Simulation summary

Be2BaAs2 (P-3m1, trigonal)
functional: DFT-r2SCAN
electronic permittivity by r2SCAN: 10.52

Nb3YO6 (P-62m, hexagonal), temperature: 300
functional: Boltzmann equation in r²SCAN
mean lattice thermal conductivity in r2SCAN at 300 K: 32.6 W/(m K)
lattice thermal conductivity in its worst direction at 300 K by the Boltzmann equation in r2SCAN: 16.17 W/(m K)
ratio of the best direction's lattice thermal conductivity to the worst's at 300 K by the Boltzmann equation in r2SCAN: 2.53
mean width of the phonons, as a share of their frequency, at 300 K by the Boltzmann equation in r2SCAN: 0.41 %
share of the lattice thermal conductivity that is tunnelling between modes at 300 K by the Boltzmann equation in r2SCAN: 0.53 %

LiRhCuSb (P4/nmm), (001) surface
functional: DFT-PBEsol
surface energy: 1.05 J/m2

HfZnN2 (P3m1, trigonal)
functional: DFT-HSE06
calculated band gap: 3.37 eV

WMoS4 (P-3m1)
functional: r²SCAN+rVV10
volume: 18.3 Å³/atom

CuInP2Se6 (copper indium phosphorus selenide) (P-31c, trigonal)
functional: r²SCAN with the gap of HSE06, with independent particles
highest principal long-wave refractive index: 3.10
energy of the single oscillator that stands for its dispersion: 4.3 eV

Al3V8B11O33 (R32, rhombohedral)
functional: DFT-r2SCAN
remark: the magnetic order is undecided
largest atomic moment: 1.59 μB
magnetisation: 0.39 T
lead of parallel spins over the best other order: 0.0 meV per magnetic atom

Ga3N2O2F11 (C2/m), (100) surface
functional: r²SCAN+rVV10
surface energy: 0.14 J/m2

(11-20)-oriented WC-type tantalum(III) nitride surface
functional: DFT-r2SCAN
surface energy: 3.48 J/m2

ZnBe2Li3As3 (P3m1, trigonal)
functional: DD-RSH-CAM with spin-orbit coupling
calculated band gap: 1.52 eV

ReMo4N3 (P3m1, trigonal)
functional: DFT-r2SCAN
volume: 11.4 Å³/atom

kesterite ZnAg2GeS4 (I-4, tetragonal)
functional: DFT-r2SCAN
calculated least direct gap: 1.43 eV
measured: ZnAg2GeS4 (tetragonal, I-42m): band gap = 2.5 eV

SrMnBiH (P4/nmm), (102) surface
functional: DFT-r2SCAN
ionization energy: 3.73 eV

HgCsSb (C2/m, monoclinic)
functional: DFT-HSE06
calculated least direct gap: 0.85 eV
calculated band gap with spin-orbit coupling: 0.87 eV

Pb2BaF6 (P-62m, hexagonal)
functional: DFT-HSE06
calculated band gap: 4.46 eV

VMg4O5 (R-3m, rhombohedral), temperature: 300
functional: r²SCAN+U
share of the heat-carrying phonons' scattering that is by four-phonon collisions at 300 K by the Boltzmann equation in r2SCAN+U: 7.7 %
free path beyond which half of the heat is carried at 300 K by the Boltzmann equation in r2SCAN+U: 23.8 nm

K2Cu3Se4O12 (P-1, triclinic)
functional: r²SCAN+U
calculated band gap: 2.03 eV

Ir3ThB (Pm-3m, cubic)
functional: DFT-r2SCAN
volume: 15.8 Å³/atom

Ta3FeCu3O12 (R-3, rhombohedral)
functional: r²SCAN+U
volume: 11.1 Å³/atom

RbCrV3O8 (Cm), temperature: 300
functional: Boltzmann equation in the hybrid HSE06
mean width of the phonons, as a share of their frequency, at 300 K by the Boltzmann equation in HSE06: 3.50 %
share of the lattice thermal conductivity that is tunnelling between modes at 300 K by the Boltzmann equation in HSE06: 6.66 %

(111)-oriented LaSrC4 surface (P2/c, monoclinic)
functional: DFT-r2SCAN
work function: 2.70 eV

BaZn4Sc2O8 (P2/m)
functional: DFT-r2SCAN
density: 5.04 g/cm³
energy above competing phases: 61 meV/atom
cohesive energy: 5.07 eV/atom

CuBeAlO3 (R3m), temperature: 300, grain: 20
functional: Boltzmann equation in r²SCAN
mean lattice thermal conductivity at 300 K by the Boltzmann equation in r2SCAN: 69.54 W/(m K)
lattice thermal conductivity in its worst direction at 300 K by the Boltzmann equation in r2SCAN: 61.39 W/(m K)
ratio of the best direction's lattice thermal conductivity to the worst's at 300 K by the Boltzmann equation in r2SCAN: 1.20
mean width of the phonons, as a share of their frequency, at 300 K by the Boltzmann equation in r2SCAN: 1.00 %
share of the lattice thermal conductivity that is tunnelling between modes at 300 K by the Boltzmann equation in r2SCAN: 0.34 %
mean lattice thermal conductivity in r2SCAN at 300 K in grains of 20 nm: 17.6 W/(m K)

TiHfTe (P4/nmm, tetragonal)
functional: r²SCAN+D4
density: 8.39 g/cm³
states at Fermi level: 0.418 per eV per atom